Relaxed structures from a DFT study of Ru on Al's site in GaAlSb2 (P-4m2)

They can include metastable forms and reference structures, such as a clean host or a free molecule. Learned potentials proposed many of the starting structures, and made any amorphous part.

A periodic cell (Al11Ga12RuSb24, charge +1), relaxed in r2SCAN+rVV10:
48
Lattice="-4.3383 -8.6766 -6.1288 4.3383 -8.6766 6.1288 -8.6766 4.3383 6.1288" pbc="T T T"
Al -6.477 -6.499 -3.026
Ru -2.158 -6.507 -2.999
Sb -2.189 -8.645 -1.591
Sb -2.188 -4.382 -1.583
Sb -2.148 -13.021 -1.495
Sb -6.512 -8.686 -1.537
Sb -6.542 -4.313 -1.5
Ga -4.352 -8.669 -0.009
Ga -4.352 -4.355 -0.018
Ga -12.981 -4.339 0.011
Ga -8.726 -4.334 0.019
Sb -4.331 -10.846 1.508
Sb -0.01 -10.841 1.52
Sb -8.68 -6.513 1.508
Sb -4.339 -6.51 1.515
Sb -0.016 -6.515 1.522
Sb -4.374 -2.183 1.514
Sb -0.028 -2.179 1.5
Sb 0.14 -15.184 1.628
Sb -8.811 -2.158 1.6
Al -10.857 -6.534 3.016
Al -6.501 -10.829 3.055
Al -2.177 -10.835 3.071
Al -6.514 -6.49 3.057
Al -2.18 -6.511 3.073
Al 2.163 -6.505 3.057
Al -6.543 -2.178 3.082
Al -2.194 -2.179 3.057
Sb -6.51 -13.005 4.585
Sb -6.5 -8.662 4.588
Sb -2.178 -8.682 4.623
Sb 2.184 -8.666 4.638
Sb -6.499 -4.341 4.613
Sb -2.164 -4.342 4.6
Sb -6.505 0.005 4.594
Ga -8.633 -8.672 6.141
Ga -4.36 -8.663 6.137
Ga 0 -8.688 6.136
Ga -8.688 -4.326 6.097
Ga -4.324 -4.329 6.133
Ga 0.003 -4.338 6.125
Ga -8.68 -0.022 6.096
Ga -4.339 -0.014 6.124
Sb 0.048 -6.509 7.646
Sb -4.315 -6.502 7.652
Sb -4.34 -2.168 7.658
Al -6.499 -6.482 9.157
Al -2.134 -6.509 9.188

A periodic cell (Al11Ga12RuSb24, charge +1), relaxed in HSE06:
48
Lattice="-4.3383 -8.6766 -6.1288 4.3383 -8.6766 6.1288 -8.6766 4.3383 6.1288" pbc="T T T"
Al -6.477 -6.488 -3.023
Ru -2.159 -6.507 -2.997
Sb -2.186 -8.654 -1.596
Sb -2.196 -4.373 -1.588
Sb -2.151 -13.024 -1.503
Sb -6.517 -8.678 -1.542
Sb -6.54 -4.303 -1.503
Ga -4.332 -13.014 0.003
Ga -4.353 -8.666 -0.01
Ga -4.358 -4.352 -0.007
Ga -12.975 -4.348 0.021
Ga -8.727 -4.341 0.016
Sb -4.325 -10.84 1.512
Sb -0.003 -10.837 1.534
Sb -8.681 -6.518 1.512
Sb -4.335 -6.511 1.526
Sb -0.012 -6.517 1.529
Sb -4.377 -2.172 1.517
Sb -0.032 -2.189 1.515
Sb 0.135 -15.175 1.625
Sb -8.804 -2.163 1.604
Al -6.499 -10.83 3.048
Al -10.856 -6.545 3.015
Al -6.514 -6.495 3.05
Al -2.173 -10.83 3.07
Al -2.176 -6.504 3.073
Al -6.543 -2.181 3.086
Al -2.2 -2.171 3.059
Sb -6.512 -13.006 4.575
Sb -6.498 -8.666 4.581
Sb -2.178 -8.678 4.615
Sb 2.188 -8.666 4.64
Sb -6.5 -4.349 4.603
Sb -2.157 -4.333 4.592
Sb -6.506 0.004 4.59
Ga -8.633 -8.658 6.138
Ga -4.359 -8.665 6.136
Ga -0.002 -8.678 6.135
Ga -8.686 -4.332 6.097
Ga -4.322 -4.331 6.122
Ga -8.687 -0.027 6.094
Ga -4.343 -0.019 6.122
Sb -4.31 -6.5 7.653
Sb 0.049 -6.509 7.654
Sb -4.336 -2.176 7.658
Al -6.487 -6.47 9.158
Al -2.132 -6.512 9.185
Al -6.509 -2.171 9.181

A periodic cell (Al11Ga12RuSb24, charge -1, net moment 2 μB), relaxed in HSE06:
48
Lattice="-4.3383 -8.6766 -6.1288 4.3383 -8.6766 6.1288 -8.6766 4.3383 6.1288" pbc="T T T"
Al -2.172 -10.751 -3.06
Al -6.494 -6.509 -3.095
Sb -2.177 -12.972 -1.553
Sb -6.499 -8.658 -1.522
Sb -2.171 -8.533 -1.521
Sb -2.177 -4.486 -1.532
Sb -6.499 -4.352 -1.536
Ga -0.007 -17.322 0.002
Ga -0.02 -13.046 -0.003
Ga -8.683 -8.664 -0.003
Ga -4.32 -8.68 0.017
Ga -0.024 -8.681 0.008
Ga -8.658 -4.305 0.006
Ga -4.323 -4.334 0.004
Ga -0.025 -4.329 -0.004
Sb -4.341 -10.861 1.539
Sb 0.005 -10.87 1.512
Sb -8.678 -6.491 1.527
Sb -4.354 -6.501 1.54
Sb 0.011 -6.503 1.531
Sb -4.324 -2.162 1.537
Sb 0.005 -2.143 1.516
Sb 0.043 -15.178 1.564
Sb -8.716 -2.164 1.566
Ru -10.847 -2.172 3.036
Al -6.516 -2.163 3.042
Al -2.154 -10.859 3.064
Al 2.165 -10.942 3.064
Al -6.511 -10.85 3.078
Al -6.516 -6.502 3.084
Al -2.166 -6.496 3.056
Al 2.164 -6.507 3.073
Al -2.154 -2.15 3.072
Sb -6.503 -13.021 4.607
Sb -6.513 -8.679 4.607
Sb -2.158 -8.672 4.578
Sb 2.177 -8.721 4.58
Sb -6.52 -4.323 4.603
Sb -2.178 -4.331 4.598
Sb -6.519 -0.001 4.598
Ga -4.32 -8.713 6.125
Ga 0.008 -8.685 6.119
Ga -4.353 -4.341 6.135
Ga -0.001 -4.338 6.124
Sb -4.344 -6.529 7.647
Sb -0.009 -6.513 7.647
Sb -4.342 -2.163 7.657
Al -2.177 -6.509 9.193

A periodic cell (Al11Ga12RuSb24, charge -2, net moment 3 μB), relaxed in HSE06:
48
Lattice="-4.3383 -8.6766 -6.1288 4.3383 -8.6766 6.1288 -8.6766 4.3383 6.1288" pbc="T T T"
Al -6.473 -6.51 -3.11
Ru -2.164 -6.502 -3.052
Al -2.171 -10.815 -3.026
Sb -2.172 -8.622 -1.569
Sb -2.156 -4.387 -1.566
Sb -2.178 -13.015 -1.543
Sb -6.492 -8.655 -1.519
Sb -6.487 -4.361 -1.537
Ga -0.027 -17.31 0.015
Ga -0.024 -13.077 0.019
Ga -8.68 -8.655 -0.005
Ga -4.287 -8.703 -0.002
Ga -0.056 -8.713 -0.014
Ga -8.643 -4.289 0.019
Ga -4.285 -4.311 -0.019
Ga -0.05 -4.292 -0.002
Sb 0.011 -10.879 1.52
Sb -8.683 -6.492 1.533
Sb -4.342 -6.5 1.508
Sb 0.007 -6.505 1.487
Sb -4.331 -2.158 1.548
Sb 0.02 -2.135 1.536
Sb 0.075 -15.199 1.569
Sb -4.349 -10.867 1.55
Sb -8.735 -2.164 1.575
Al -2.157 -6.498 3.034
Al -6.531 -2.152 3.039
Al -6.516 -10.856 3.092
Al -2.151 -10.866 3.066
Al 2.155 -10.875 3.096
Al -6.503 -6.506 3.068
Al 2.149 -6.505 3.055
Al -2.151 -2.142 3.071
Sb -6.508 -13.024 4.624
Sb -6.513 -8.673 4.611
Sb -2.161 -8.665 4.569
Sb 2.16 -8.678 4.577
Sb -6.526 -4.324 4.595
Sb -2.179 -4.334 4.591
Sb -6.529 0.003 4.607
Ga -4.315 -8.725 6.14
Ga -0.001 -8.681 6.123
Ga -4.356 -4.347 6.131
Ga -0.005 -4.346 6.13
Sb -4.358 -6.524 7.653
Sb -0.017 -6.515 7.66
Sb -4.34 -2.163 7.651
Al -2.189 -6.503 9.202

A periodic cell (Al11Ga12RuSb24, charge -3, net moment 2 μB), relaxed in HSE06:
48
Lattice="-4.3383 -8.6766 -6.1288 4.3383 -8.6766 6.1288 -8.6766 4.3383 6.1288" pbc="T T T"
Al -6.555 -6.515 -3.104
Al -2.164 -10.766 -2.996
Sb -2.152 -8.486 -1.657
Sb -2.154 -4.525 -1.662
Sb -2.188 -12.999 -1.547
Sb -6.482 -8.652 -1.505
Sb -6.477 -4.37 -1.533
Ga -4.233 -4.317 -0.054
Ga -0.044 -17.299 0.036
Ga -0.047 -13.091 0.043
Ga -8.673 -8.651 0.008
Ga -4.23 -8.694 -0.034
Ga -0.093 -8.711 -0.034
Ga -0.098 -4.289 -0.029
Ga -8.617 -4.281 0.053
Sb -4.357 -10.86 1.55
Sb -0.006 -10.882 1.519
Sb -4.342 -6.497 1.502
Sb 0.015 -6.5 1.475
Sb -4.271 -2.155 1.532
Sb 0.05 -2.133 1.533
Sb -0.022 -15.201 1.6
Sb -8.671 -6.496 1.562
Sb -8.64 -2.17 1.627
Ru -10.845 -2.167 2.882
Al -2.15 -6.496 3.021
Al -6.438 -2.146 3.05
Al -6.512 -10.861 3.113
Al -2.162 -10.879 3.067
Al 2.116 -10.923 3.126
Al -6.483 -6.514 3.092
Al 2.139 -6.503 3.062
Al -2.115 -2.126 3.07
Sb -6.514 -8.684 4.647
Sb -2.165 -8.664 4.56
Sb 2.153 -8.69 4.57
Sb -6.523 -4.32 4.607
Sb -2.182 -4.33 4.587
Sb -6.529 0.003 4.627
Sb -6.503 -13.021 4.665
Ga -0.006 -8.676 6.117
Ga -4.357 -4.355 6.144
Ga -0.014 -4.341 6.133
Ga -4.301 -8.742 6.174
Sb -4.393 -6.527 7.677
Sb -0.083 -6.513 7.659
Sb -4.338 -2.164 7.667
Al -2.229 -6.497 9.229

A periodic cell (Al11Ga12RuSb24, charge -1), relaxed in HSE06:
48
Lattice="-4.3383 -8.6766 -6.1288 4.3383 -8.6766 6.1288 -8.6766 4.3383 6.1288" pbc="T T T"
Ga -4.358 -8.623 -6.061
Al -6.7 -6.494 -3.03
Sb -2.165 -8.444 -1.725
Sb -2.187 -4.58 -1.725
Sb -2.158 -12.985 -1.52
Sb -6.509 -8.676 -1.532
Sb -6.549 -4.321 -1.506
Ga -0.07 -8.65 -0.086
Ga -4.269 -8.643 -0.077
Ga -4.283 -4.377 -0.091
Ga -0.075 -4.379 -0.094
Ga -8.662 -8.683 0.026
Ga -0.018 -13.06 0.077
Ga -8.669 -4.281 0.113
Sb -4.348 -10.816 1.5
Sb -0.043 -10.821 1.494
Sb -4.347 -6.505 1.51
Sb -0.002 -6.515 1.511
Sb -4.21 -2.197 1.46
Sb 0.044 -2.191 1.467
Sb -8.636 -6.517 1.558
Sb -0.148 -15.185 1.711
Sb -8.528 -2.166 1.738
Ru -10.849 -2.169 2.763
Al -2.093 -2.159 3.042
Al 2.113 -10.905 3.061
Al -6.491 -10.836 3.1
Al -2.193 -10.841 3.064
Al -6.476 -6.522 3.117
Al -2.173 -6.509 3.051
Al 2.151 -6.506 3.074
Al -10.831 -6.448 3.052
Al -6.289 -2.179 3.079
Sb -2.196 -8.673 4.608
Sb 2.169 -8.7 4.608
Sb -6.478 -4.332 4.624
Sb -2.174 -4.332 4.583
Sb -6.488 -0.017 4.616
Sb -6.499 -12.988 4.675
Sb -6.503 -8.692 4.675
Ga -0.012 -8.674 6.12
Ga -0.011 -4.322 6.122
Ga -4.323 -8.732 6.23
Ga -4.322 -4.346 6.162
Sb -0.123 -6.497 7.641
Sb -4.367 -6.512 7.694
Sb -4.332 -2.17 7.689
Al -2.224 -6.49 9.261

A periodic cell (Al11Ga12RuSb24, charge -2, net moment 1 μB), relaxed in HSE06:
48
Lattice="-4.3383 -8.6766 -6.1288 4.3383 -8.6766 6.1288 -8.6766 4.3383 6.1288" pbc="T T T"
Al -6.609 -6.501 -3.07
Al -2.169 -10.717 -3.039
Sb -2.178 -4.591 -1.67
Sb -2.19 -12.952 -1.557
Sb -2.16 -8.425 -1.61
Sb -6.493 -8.655 -1.509
Sb -6.516 -4.345 -1.509
Ga -4.269 -4.359 -0.051
Ga -0.081 -4.338 -0.055
Ga -0.052 -13.051 0.029
Ga -8.672 -8.652 0.019
Ga -4.262 -8.678 -0.017
Ga -0.07 -8.68 -0.019
Ga -0.025 -17.287 0.053
Ga -8.648 -4.264 0.081
Sb -4.355 -10.85 1.544
Sb -0.015 -10.858 1.516
Sb -4.354 -6.503 1.534
Sb 0.019 -6.498 1.511
Sb -4.25 -2.175 1.5
Sb 0.034 -2.153 1.496
Sb -0.087 -15.146 1.621
Sb -8.659 -6.487 1.563
Sb -8.612 -2.13 1.659
Ru -10.867 -2.187 2.848
Al -2.157 -6.488 3.04
Al 2.131 -10.952 3.087
Al -2.17 -10.863 3.072
Al -6.508 -10.846 3.11
Al -6.492 -6.508 3.119
Al 2.149 -6.494 3.084
Al -6.395 -2.157 3.053
Al -2.113 -2.134 3.064
Sb -2.165 -8.659 4.57
Sb 2.179 -8.711 4.588
Sb -6.513 -4.312 4.623
Sb -2.183 -4.322 4.594
Sb -6.509 -0.001 4.618
Sb -6.503 -13.004 4.666
Sb -6.512 -8.684 4.658
Ga 0.001 -8.678 6.115
Ga -0.013 -4.328 6.129
Ga -4.299 -8.724 6.172
Ga -4.35 -4.335 6.155
Sb -0.09 -6.508 7.649
Sb -4.372 -6.517 7.672
Sb -4.34 -2.153 7.681
Al -2.222 -6.492 9.236

A periodic cell (Al11Ga12RuSb24, charge +1), relaxed in DD-RSH-CAM:
48
Lattice="-4.3383 -8.6766 -6.1288 4.3383 -8.6766 6.1288 -8.6766 4.3383 6.1288" pbc="T T T"
Al -6.47 -6.491 -3.032
Ru -2.158 -6.503 -2.98
Sb -2.187 -8.649 -1.606
Sb -2.19 -4.375 -1.591
Sb -2.143 -13.018 -1.506
Sb -6.514 -8.674 -1.548
Sb -6.544 -4.312 -1.512
Ga -4.332 -13.013 -0.001
Ga -4.353 -8.664 -0.013
Ga -4.36 -4.35 -0.012
Ga -12.979 -4.34 0.013
Ga -8.728 -4.338 0.018
Sb -4.322 -10.841 1.515
Sb -0.011 -10.832 1.528
Sb -8.676 -6.517 1.519
Sb -4.338 -6.507 1.525
Sb -0.008 -6.517 1.537
Sb -4.37 -2.179 1.528
Sb -0.034 -2.18 1.511
Sb 0.152 -15.185 1.639
Sb -8.821 -2.162 1.612
Al -6.5 -10.831 3.045
Al -10.858 -6.539 3.011
Al -2.174 -10.829 3.076
Al -6.511 -6.497 3.055
Al -2.178 -6.507 3.072
Al -6.552 -2.181 3.075
Al -2.195 -2.172 3.063
Sb -6.51 -13.002 4.572
Sb -6.501 -8.672 4.579
Sb -2.177 -8.674 4.616
Sb 2.18 -8.676 4.63
Sb -6.5 -4.343 4.595
Sb -2.162 -4.338 4.589
Sb -6.506 -0.003 4.582
Ga -8.629 -8.669 6.148
Ga -4.362 -8.669 6.139
Ga -0.003 -8.681 6.141
Ga -8.687 -4.323 6.093
Ga -4.326 -4.332 6.125
Ga -8.681 -0.028 6.095
Ga -4.342 -0.014 6.12
Sb -4.306 -6.504 7.659
Sb 0.046 -6.505 7.659
Sb -4.34 -2.17 7.659
Al -6.491 -6.48 9.149
Al -2.132 -6.511 9.191
Al -6.506 -2.171 9.189

A periodic cell (Al11Ga12RuSb24, net moment 1 μB), relaxed in DD-RSH-CAM:
48
Lattice="-4.3383 -8.6766 -6.1288 4.3383 -8.6766 6.1288 -8.6766 4.3383 6.1288" pbc="T T T"
Ga -4.337 -8.642 -6.095
Al -6.594 -6.493 -3.047
Sb -2.17 -8.579 -1.641
Sb -2.184 -4.448 -1.632
Sb -2.157 -13.002 -1.524
Sb -6.512 -8.674 -1.549
Sb -6.544 -4.319 -1.521
Ga 0.004 -13.038 0.04
Ga -8.669 -8.686 0.006
Ga -4.32 -8.656 -0.041
Ga -4.331 -4.361 -0.044
Ga -8.691 -4.306 0.061
Sb -4.338 -10.83 1.509
Sb -0.03 -10.832 1.511
Sb -8.651 -6.515 1.535
Sb -4.346 -6.507 1.522
Sb -0.007 -6.516 1.527
Sb -4.277 -2.186 1.496
Sb 0.007 -2.18 1.486
Sb -0.024 -15.181 1.669
Sb -8.647 -2.168 1.675
Al 2.146 -10.856 3.035
Al -10.84 -6.499 3.022
Ru -10.844 -2.167 2.995
Al -6.496 -10.833 3.074
Al -2.185 -10.833 3.068
Al -6.496 -6.513 3.09
Al -2.178 -6.509 3.061
Al 2.16 -6.508 3.063
Al -6.407 -2.181 3.067
Al -2.136 -2.168 3.053
Sb -6.503 -12.992 4.623
Sb -6.503 -8.683 4.629
Sb -2.187 -8.673 4.607
Sb 2.169 -8.687 4.611
Sb -6.486 -4.337 4.605
Sb -2.169 -4.336 4.583
Sb -6.493 -0.01 4.592
Ga -0.009 -8.676 6.129
Ga -8.702 -4.322 6.078
Ga -4.324 -4.338 6.144
Ga -0.004 -4.331 6.122
Ga -8.702 -0.032 6.072
Ga -4.34 -8.704 6.186
Sb -4.338 -6.509 7.678
Sb -0.051 -6.501 7.652
Sb -4.336 -2.169 7.676
Al -2.184 -6.496 9.227

A periodic cell (Al11Ga12RuSb24, charge -1, net moment 2 μB), relaxed in DD-RSH-CAM:
48
Lattice="-4.3383 -8.6766 -6.1288 4.3383 -8.6766 6.1288 -8.6766 4.3383 6.1288" pbc="T T T"
Al -2.171 -10.752 -3.06
Al -6.497 -6.511 -3.104
Sb -2.18 -12.973 -1.563
Sb -6.5 -8.656 -1.529
Sb -2.172 -8.548 -1.514
Sb -2.176 -4.47 -1.523
Sb -6.498 -4.356 -1.546
Ga -0.011 -17.32 -0.002
Ga -0.025 -13.049 -0.006
Ga -8.683 -8.664 -0.002
Ga -4.324 -8.683 0.02
Ga -0.02 -8.684 0.012
Ga -8.653 -4.303 0.003
Ga -4.327 -4.332 0.008
Ga -0.019 -4.326 -0.001
Sb -4.342 -10.863 1.548
Sb 0.004 -10.873 1.517
Sb -8.677 -6.489 1.531
Sb -4.355 -6.501 1.546
Sb 0.012 -6.503 1.536
Sb -4.319 -2.16 1.544
Sb 0.006 -2.141 1.522
Sb 0.037 -15.179 1.562
Sb -8.709 -2.163 1.567
Ru -10.847 -2.17 3.047
Al -6.513 -2.163 3.035
Al -2.154 -10.859 3.064
Al 2.164 -10.941 3.063
Al -6.512 -10.85 3.081
Al -6.517 -6.502 3.085
Al -2.166 -6.494 3.054
Al 2.164 -6.507 3.072
Al -2.151 -2.149 3.074
Sb -6.503 -13.023 4.604
Sb -6.513 -8.678 4.604
Sb -2.156 -8.67 4.568
Sb 2.174 -8.722 4.57
Sb -6.52 -4.32 4.596
Sb -2.178 -4.331 4.593
Sb -6.517 -0.003 4.59
Ga -4.315 -8.715 6.122
Ga 0.008 -8.685 6.118
Ga -4.354 -4.341 6.136
Ga -0.001 -4.339 6.125
Sb -4.346 -6.531 7.651
Sb -0.014 -6.514 7.652
Sb -4.341 -2.163 7.664
Al -2.18 -6.509 9.193

A periodic cell (Al11Ga12RuSb24, charge -3, net moment 2 μB), relaxed in DD-RSH-CAM:
48
Lattice="-4.3383 -8.6766 -6.1288 4.3383 -8.6766 6.1288 -8.6766 4.3383 6.1288" pbc="T T T"
Al -6.56 -6.516 -3.107
Al -2.16 -10.765 -2.985
Sb -2.152 -8.486 -1.657
Sb -2.155 -4.525 -1.661
Sb -2.187 -13.002 -1.554
Sb -6.48 -8.651 -1.509
Sb -6.476 -4.372 -1.539
Ga -4.232 -4.312 -0.052
Ga -0.047 -17.303 0.034
Ga -0.048 -13.088 0.041
Ga -8.673 -8.65 0.008
Ga -4.227 -8.699 -0.032
Ga -0.094 -8.716 -0.033
Ga -8.614 -4.285 0.05
Ga -0.101 -4.284 -0.026
Sb -0.003 -10.881 1.53
Sb -4.343 -6.497 1.504
Sb 0.015 -6.501 1.476
Sb -4.268 -2.153 1.541
Sb 0.057 -2.134 1.543
Sb -0.032 -15.202 1.596
Sb -4.36 -10.861 1.558
Sb -8.673 -6.497 1.57
Sb -8.628 -2.17 1.62
Ru -10.843 -2.167 2.865
Al -2.15 -6.494 3.018
Al -6.514 -10.862 3.116
Al -2.164 -10.879 3.068
Al 2.115 -10.925 3.137
Al -6.483 -6.512 3.091
Al 2.139 -6.503 3.059
Al -6.435 -2.144 3.05
Al -2.11 -2.125 3.071
Sb -6.513 -8.681 4.642
Sb -2.166 -8.662 4.551
Sb 2.153 -8.687 4.562
Sb -6.525 -4.318 4.603
Sb -2.181 -4.329 4.58
Sb -6.532 0.003 4.625
Sb -6.504 -13.025 4.661
Ga -0.006 -8.676 6.117
Ga -4.356 -4.356 6.144
Ga -0.014 -4.341 6.134
Ga -4.297 -8.739 6.171
Sb -4.4 -6.527 7.684
Sb -0.09 -6.514 7.665
Sb -4.337 -2.164 7.671
Al -2.235 -6.5 9.229

A periodic cell (Al11Ga12RuSb24, charge -1), relaxed in DD-RSH-CAM:
48
Lattice="-4.3383 -8.6766 -6.1288 4.3383 -8.6766 6.1288 -8.6766 4.3383 6.1288" pbc="T T T"
Ga -4.359 -8.618 -6.058
Al -6.712 -6.493 -3.027
Sb -2.166 -8.434 -1.737
Sb -2.188 -4.59 -1.736
Sb -2.155 -12.983 -1.527
Sb -6.508 -8.677 -1.537
Sb -6.551 -4.319 -1.509
Ga -0.075 -8.651 -0.088
Ga -4.265 -8.643 -0.081
Ga -4.28 -4.378 -0.095
Ga -0.08 -4.379 -0.097
Ga -4.347 -12.998 -0.008
Ga -8.661 -8.683 0.028
Ga -0.018 -13.065 0.081
Ga -8.669 -4.276 0.117
Sb -4.348 -10.814 1.504
Sb -0.041 -10.82 1.499
Sb -4.348 -6.506 1.515
Sb -0.002 -6.515 1.515
Sb -4.201 -2.198 1.461
Sb 0.05 -2.193 1.47
Sb -8.636 -6.516 1.564
Sb -0.159 -15.185 1.725
Sb -8.516 -2.166 1.75
Ru -10.848 -2.168 2.74
Al -2.173 -6.51 3.05
Al -2.087 -2.159 3.041
Al 2.111 -10.911 3.067
Al -6.49 -10.836 3.101
Al -2.193 -10.841 3.063
Al -6.476 -6.523 3.118
Al 2.15 -6.506 3.075
Al -10.829 -6.443 3.057
Al -6.276 -2.179 3.081
Sb -2.199 -8.674 4.602
Sb 2.171 -8.701 4.601
Sb -6.479 -4.333 4.62
Sb -2.173 -4.332 4.576
Sb -6.489 -0.017 4.613
Sb -6.499 -12.988 4.672
Sb -6.503 -8.692 4.673
Ga -0.012 -8.674 6.118
Ga -4.322 -8.736 6.234
Ga -4.321 -4.347 6.162
Sb -0.133 -6.497 7.645
Sb -4.372 -6.513 7.701
Sb -4.333 -2.171 7.696
Al -2.23 -6.489 9.263

A periodic cell (Al11Ga12RuSb24, charge -2, net moment 1 μB), relaxed in DD-RSH-CAM:
48
Lattice="-4.3383 -8.6766 -6.1288 4.3383 -8.6766 6.1288 -8.6766 4.3383 6.1288" pbc="T T T"
Al -6.615 -6.502 -3.071
Al -2.167 -10.709 -3.031
Sb -2.179 -4.597 -1.672
Sb -2.19 -12.951 -1.566
Sb -2.16 -8.418 -1.61
Sb -6.491 -8.655 -1.514
Sb -6.516 -4.346 -1.515
Ga -4.268 -4.358 -0.051
Ga -0.083 -4.336 -0.056
Ga -0.055 -13.05 0.026
Ga -8.671 -8.651 0.02
Ga -4.259 -8.681 -0.016
Ga -0.072 -8.684 -0.017
Ga -0.027 -17.286 0.053
Ga -8.646 -4.262 0.082
Sb -0.012 -10.859 1.524
Sb -4.356 -6.504 1.538
Sb 0.02 -6.498 1.514
Sb -4.244 -2.176 1.506
Sb 0.04 -2.153 1.502
Sb -0.097 -15.144 1.622
Sb -4.357 -10.85 1.552
Sb -8.661 -6.486 1.57
Sb -8.604 -2.127 1.662
Ru -10.869 -2.187 2.834
Al -2.157 -6.486 3.038
Al 2.13 -10.959 3.095
Al -2.17 -10.863 3.071
Al -6.509 -10.847 3.113
Al -6.492 -6.507 3.12
Al 2.149 -6.495 3.083
Al -6.389 -2.156 3.051
Al -2.107 -2.134 3.064
Sb -2.165 -8.657 4.561
Sb 2.179 -8.713 4.58
Sb -6.515 -4.311 4.618
Sb -2.182 -4.321 4.588
Sb -6.509 -0.001 4.614
Sb -6.502 -13.006 4.663
Sb -6.511 -8.682 4.655
Ga 0.001 -8.678 6.113
Ga -0.011 -4.329 6.129
Ga -4.295 -8.724 6.171
Ga -4.35 -4.336 6.155
Sb -4.378 -6.518 7.679
Sb -0.097 -6.509 7.654
Sb -4.339 -2.153 7.688
Al -2.227 -6.492 9.237

A periodic cell (Al11Ga12RuSb24, charge -2, net moment 3 μB), relaxed in DD-RSH-CAM:
48
Lattice="-4.3383 -8.6766 -6.1288 4.3383 -8.6766 6.1288 -8.6766 4.3383 6.1288" pbc="T T T"
Al -6.494 -6.508 -3.114
Ru -2.171 -6.499 -3.067
Al -2.169 -10.809 -3.016
Sb -2.193 -13.014 -1.56
Sb -2.176 -8.631 -1.564
Sb -6.483 -4.356 -1.552
Sb -2.164 -4.369 -1.569
Sb -6.49 -8.655 -1.529
Ga -0.046 -17.308 0.005
Ga -0.048 -13.069 0.016
Ga -4.288 -8.7 -0.002
Ga -0.06 -8.708 -0.013
Ga -8.668 -8.649 0.01
Ga -8.626 -4.283 0.027
Ga -4.285 -4.309 -0.02
Ga -0.056 -4.276 -0.015
Sb 0.003 -10.875 1.528
Sb -4.335 -6.499 1.517
Sb -0.004 -6.489 1.477
Sb 0.034 -2.128 1.542
Sb 0.032 -15.198 1.554
Sb -4.365 -10.855 1.565
Sb -8.677 -6.484 1.555
Sb -8.694 -2.162 1.579
Sb -4.323 -2.153 1.551
Al -2.153 -6.485 3.037
Al 2.137 -6.498 3.047
Al -6.505 -2.146 3.047
Al -2.163 -10.854 3.065
Al 2.137 -10.869 3.105
Al -6.514 -10.848 3.123
Al -6.493 -6.502 3.084
Al -2.139 -2.141 3.064
Sb -6.505 -13.023 4.641
Sb -6.512 -8.66 4.63
Sb -2.17 -8.654 4.563
Sb 2.147 -8.667 4.559
Sb -6.521 -4.318 4.603
Sb -2.179 -4.324 4.591
Sb -6.518 0.01 4.614
Ga -0.008 -8.673 6.124
Ga -4.352 -4.334 6.15
Ga -0.01 -4.337 6.139
Ga -4.304 -8.714 6.158
Sb -4.369 -6.512 7.678
Sb -0.036 -6.509 7.674
Sb -4.332 -2.151 7.681
Al -2.201 -6.494 9.22

A periodic cell (Al11Ga12RuSb24, net moment 1 μB), relaxed in HSE06:
48
Lattice="-4.3383 -8.6766 -6.1288 4.3383 -8.6766 6.1288 -8.6766 4.3383 6.1288" pbc="T T T"
Ga -4.331 -8.638 -6.087
Al -6.578 -6.488 -3.047
Sb -2.138 -8.574 -1.621
Sb -2.185 -4.457 -1.61
Sb -2.162 -12.998 -1.52
Sb -6.504 -8.673 -1.546
Sb -6.545 -4.315 -1.509
Ga -0.001 -13.018 0.03
Ga -4.307 -8.649 -0.046
Ga -4.336 -4.352 -0.033
Ga -0.029 -4.367 -0.04
Ga -8.701 -4.32 0.052
Sb -4.336 -10.825 1.497
Sb -0.019 -10.832 1.521
Sb -8.658 -6.525 1.52
Sb -4.344 -6.505 1.519
Sb 0 -6.52 1.533
Sb -4.299 -2.181 1.503
Sb 0.009 -2.171 1.493
Sb -0.015 -15.156 1.649
Sb -8.672 -2.185 1.669
Al -10.836 -6.493 3.028
Ru -10.853 -2.17 3.007
Al 2.155 -10.862 3.052
Al -6.499 -10.835 3.062
Al -2.185 -10.835 3.067
Al -6.499 -6.519 3.077
Al -2.177 -6.513 3.066
Al 2.166 -6.507 3.062
Al -6.435 -2.185 3.075
Al -2.144 -2.166 3.051
Sb -6.513 -12.993 4.62
Sb -6.509 -8.688 4.627
Sb -2.191 -8.682 4.617
Sb 2.173 -8.683 4.625
Sb -6.484 -4.349 4.607
Sb -2.165 -4.334 4.584
Sb -6.506 -0.008 4.596
Ga -0.011 -8.675 6.133
Ga -8.683 -4.329 6.096
Ga -4.321 -4.348 6.134
Ga -0.006 -4.332 6.125
Ga -4.332 -0.017 6.123
Ga -4.356 -8.712 6.185
Sb -4.345 -6.515 7.669
Sb -0.042 -6.499 7.651
Sb -4.335 -2.18 7.658
Al -2.187 -6.498 9.22
